DFT results

With PET-OMat-S (machine-learned potential), we obtain for rhombohedral TiSiC2 (space group R3m) an elastic constant C44 of 30.18 GPa, a Poisson's ratio (Hill average) of 0.328, a longitudinal speed of sound in a polycrystal of 8.666 km/s, a transverse speed of sound in a polycrystal of 4.382 km/s and an elastic Debye temperature of 640.1 K.
With PET-OMat-S+D3(BJ) (machine-learned potential), we obtain for rhombohedral AlScCl6 (space group R3) an elastic constant C44 of 4.19 GPa.
Calculations on rhombohedral magnesium metastannate (MgSnO3) (space group R3m) with rigid-ion Morse (force field) (remark: doubtful: the cell is unstable against strain in DFT) yield an elastic constant C44 of 54.55 GPa, a Poisson's ratio (Hill average) of 0.286, a longitudinal speed of sound in a polycrystal of 6.690 km/s, a transverse speed of sound in a polycrystal of 3.665 km/s and an elastic Debye temperature of 514.5 K.
With EAM (force field), we obtain for hexagonal Ni2Al5 (space group P63/mmc) (remark: doubtful: it relaxed to a cell whose proportions differ from the given one's by over 8%) an elastic constant C44 of 26.55 GPa, a Poisson's ratio (Hill average) of 0.370, a longitudinal speed of sound in a polycrystal of 5.594 km/s, a transverse speed of sound in a polycrystal of 2.539 km/s and an elastic Debye temperature of 340.0 K.
Calculations on hexagonal Ag2BiSn (space group P-6m2) with PET-MAD-S 1.6 (machine-learned potential) yield an elastic constant C44 of 1.73 GPa, a Poisson's ratio (Hill average) of 0.472, a longitudinal speed of sound in a polycrystal of 2.678 km/s, a transverse speed of sound in a polycrystal of 0.616 km/s and an elastic Debye temperature of 73.02 K.
With MACE-MPA-0 (machine-learned potential), we obtain for rhombohedral GeSc2TiO6 (space group R3) an elastic constant C44 of 55.51 GPa, a Poisson's ratio (Hill average) of 0.359, a longitudinal speed of sound in a polycrystal of 6.858 km/s, a transverse speed of sound in a polycrystal of 3.216 km/s and an elastic Debye temperature of 468.0 K.
With MACE-MPA-0 (machine-learned potential), we obtain for rhombohedral ScInAl2O6 (space group R3) an elastic constant C44 of 84.19 GPa, a Poisson's ratio (Hill average) of 0.293, a longitudinal speed of sound in a polycrystal of 8.006 km/s, a transverse speed of sound in a polycrystal of 4.333 km/s and an elastic Debye temperature of 655.5 K.
Calculations on trigonal ordered HgS0.5Se0.5 (space group P3m1) with Stillinger-Weber (force field) yield an elastic constant C44 of 19.19 GPa, a Poisson's ratio (Hill average) of 0.340, a longitudinal speed of sound in a polycrystal of 3.314 km/s, a transverse speed of sound in a polycrystal of 1.631 km/s and an elastic Debye temperature of 182.8 K.
Calculations on RhCuAl2 (space group P4/mmm) with SevenNet-0 (machine-learned potential) (remark: doubtful: it relaxed to a cell whose proportions differ from the given one's by over 8%) yield an elastic constant C44 of 39.10 GPa, a Poisson's ratio (Hill average) of 0.402, a longitudinal speed of sound in a polycrystal of 5.549 km/s, a transverse speed of sound in a polycrystal of 2.245 km/s and an elastic Debye temperature of 318.2 K.
With PBEsol, we obtain for cubic ordered Mg0.75Cd0.25 (space group Pm-3m) an elastic constant C44 of 23.28 GPa, a Poisson's ratio (Hill average) of 0.325, a longitudinal speed of sound in a polycrystal of 4.274 km/s, a transverse speed of sound in a polycrystal of 2.175 km/s and an elastic Debye temperature of 261.8 K. Experimentally, Mg0.75Cd0.25 (P63/mmc) has a Debye temperature of 290 K.
Calculations on hexagonal ScTaBO (space group P-6m2) with MACE-MPA-0 (machine-learned potential) yield an elastic constant C44 of 126.1 GPa.
With MACE-MPA-0 (machine-learned potential), we obtain for rhombohedral Co2Cu3 (space group R-3m) an elastic constant C44 of 57.18 GPa, a Poisson's ratio (Hill average) of 0.306, a longitudinal speed of sound in a polycrystal of 5.304 km/s, a transverse speed of sound in a polycrystal of 2.804 km/s and an elastic Debye temperature of 413.4 K.